| crystal | space group | system | method | remark | result |
|---|---|---|---|---|---|
| tetragonal MoGeSi | I4mm | - | DFT-PBE | - | N(E) within ~0.4 eV of EF 0.187 states/eV per atom |
| hexagonal MgAl₃B₈ | P6/mmm | - | DFT-PBE | doubtful: the k-mesh, or the interpolation on it, may be too coarse | N(E) within ~0.4 eV of EF 0.115 states/eV per atom |
| rhombohedral Hf₅C₃N₂ | R3̄m | Va_C⁰ defect (site 2 of 2), 30-atom cell | DFT-PBE | doubtful: it relaxed to a cell whose proportions differ from the given one's by over 8% | N(E) within ~0.4 eV of EF 0.257 states/eV per atom |
| Be3CuO4 | Amm2 | Cl substituting for O (next to 4 Be), 1 in 16 | PBE+D4 | doubtful | N(E) within ~0.4 eV of EF 0.225 states/eV per atom; spin polarization near the Fermi level -52.48 % |
| A15 niobium-three-tin | - | - | AM05 | - | N(E) within ~0.4 eV of EF 1.205 states/eV per atom |
| Si3C | Pmn21 | - | DFT-PBEsol | - | N(E) within ~0.4 eV of EF 0.142 states/eV per atom |
| cubic SrFe₄Sb₁₂ | Im3̄ | Ru_Fe defect, 25% Ru | AM05 | doubtful | N(E) within ~0.4 eV of EF 0.519 states/eV per atom; spin polarization near the Fermi level -58.09 % |
| trigonal MoSi₄C₅ | P3m1 | Va_C⁰ defect (site 5 of 5), 40-atom cell | DFT-r2SCAN | doubtful: the average over energy may be far from the value at the Fermi level itself, and can even change the other way | N(E) within ~0.4 eV of EF 0.240 states/eV per atom |